Calculated properties

| Crystal | Symmetry | Functional | Remark | V/N [A^3/atom] |
|---|---|---|---|---|
| Cd4SSe3 | C2/m, No. 12 | PET-OMat-S (machine-learned potential) | - | 23 |
| La2ScAg | P4mm, No. 99 | r2SCAN meta-GGA | - | 29 |
| TiV2Mn | Immm, No. 71 | SevenNet-0 (machine-learned potential) | doubtful: it relaxed to a cell whose proportions differ from the given one's by over 8% | 13 |
| VWSn | I4/mmm, No. 139 | DFT (PBEsol) | - | 18 |
| Pb3CdS2Se2 | R-3m | PET-MAD-S 1.6 (machine-learned potential) | - | 26 |
| Ag3Cu | P4/nmm | DFT (PBEsol) | - | 15 |
| TaRu5 | P-62m, No. 189 | DFT (PBEsol) | - | 14 |
| Y3AuZn2Ga3 | P-62m, No. 189 | DFT (PBEsol) | - | 19 |
| BaScTe3 | C2/m, No. 12 | r2SCAN meta-GGA | doubtful: it relaxed to a cell whose proportions differ from the given one's by over 8% | 38 |
| VH4O2ICl | Cm, No. 8 | LDA+U | not the ground state | 14 |
| Pd2AsTe | P2_1/c, No. 14 | r2SCAN meta-GGA | - | 20 |
| TaAu5 | Amm2, No. 38 | EAM (force field) | - | 17 |
| Pd7In3 | C2/m, No. 12 | MACE-MPA-0 (machine-learned potential) | - | 17 |
| Sc2CF2 | R-3m | HSE06+D3 | - | 13 |
| Ba4AlIn3Sn4H4 | P3m1, No. 156 | MACE-MPA-0 (machine-learned potential) | - | 26 |
| HfTi3Ga2Si4 | Cm, No. 8 | r2SCAN meta-GGA | - | 15 |